{"formula": "third intermediate in the aqueous oxidation of the Si-Si bond of SiF3-SiH2SiH3 (a cluster model of silicon) by HO2⁻", "case": "3 further explicit waters, etchant at 1 mol/L, multistep oxidation; at this point: adduct", "xc": "ωB97M-V/SMD//B3LYP-D4", "WBI(Si–Si_leaving)": 0.84, "q_IAO(central Si) [e]": 1.67, "IAO partial charge of the leaving silicon atom [e]": 0.09, "Wiberg index of the Si–O bond just formed": 0.56}